Simulation summary

According to r2SCAN meta-GGA, Ni3Si (Pm-3m) has an average Fermi velocity of 1.706 10⁵ m/s, a Voigt–Reuss–Hill shear modulus of 117.2 GPa, an aggregate Young's modulus Y (VRH) of 301.9 GPa, a C11 of 346.7 GPa, a C12 of 181.9 GPa and a C44 of 148.5 GPa. Experimentally, Ni3Si (Pm-3m) has a Young's modulus of 139.3 GPa.
According to DFT-LDA, tungsten diarsenide (I4/mmm) (remark: doubtful) has an average Fermi velocity of 5.324 10⁵ m/s.